crystal	symmetry	system	functional	remark	result
4H-SiC	P63mc	Sc on Si's site next to vanadium (V, which isn't a vacancy) on Si's site, on the quasi-cubic site of Si and the quasi-cubic site of Si, net spin 1 μB at charge +1 and 0 μB at charge 0, in a metastable form at charge 0	HSE06	the carrier changes its orbital on the way; such barriers missed their lab check, and real ones can be far lower	classical activation energy for hole capture at charge 0, from the CC diagram 0.06 eV; Marcus barrier for hole capture in charge state 0 0.06 eV
HfO2	Pca21	In on Hf's site, net spin 2 μB at charge +1 and 1 μB at charge 0	HSE06	the same atoms are lower as another defect; such barriers missed their lab check, and real ones can be far lower	classical activation energy for hole capture at charge 0, from the CC diagram 0.09 eV